Computed values

* single Rh atom on freestanding 1H-WS2 monolayer with two adjacent S column vacancies (four S atoms missing): r²SCAN+rVV10 (remark: this method missed its lab check) binding strength at the deepest site, measured from the isolated atom (positive if bound) 4.87 eV, transition-state energy for penetration relative to the free atom -2.80 eV, lowest-energy-site energy with respect to bulk rhodium 0.92 eV, saddle-point energy for Rh permeation through the sheet, relative to bulk Rh 2.99 eV, most favourable site energy, adatom on the perfect sheet taken as zero -2.19 eV, transition-state energy for passing through the sheet, relative to an adatom on the pristine sheet -0.13 eV
* 4H-SiC slab with SiO2-covered polar surfaces, O atom (bonded to 2 Si at 1.61 to 1.67 Å with an angle of 118°; 1.7 Å from the defect's centre; 3.0 Å into the amorphous SiO2 from the interface at the Si face (0001) of 4H-SiC) at a Si dangling bond (backed by three O) (charge 0; spin moment 1 μB; 4.6 Å into the amorphous SiO2 from the interface at the Si face (0001) of 4H-SiC) in a stack: HSE06 hybrid DFT (remark: one small model of the interface) O IAO charge (ground state) -0.91 e
* gas-phase dissociative ionization e⁻ + ZnEt(CF3) → Zn(CF3)⁺ + C2H5 + 2 e⁻: PBE0-D3(BJ)//ωB97X-D3(BJ) (remark: not checked against measurements) thermochemical threshold at 0 K 10.92 eV
* solid Nb(NtBu)(NMe2)3, ordered representation of a disordered molecular crystal, in space group R-3, primitive cell containing 2 formula units: rev-vdW-DF2 (remark: this method missed its lab check on differences between like compounds; this functional's sublimation energies depend on the pseudopotentials) static sublimation energy without vibrational contributions 101.1 kJ mol⁻¹, molar sublimation enthalpy Δ_subH_m(298 K) 96.8 kJ mol⁻¹, cohesive energy of the crystal relative to unrelaxed molecules 102.3 kJ mol⁻¹, negative of the monomer deformation energy in the crystal (−E_def) -1.2 kJ mol⁻¹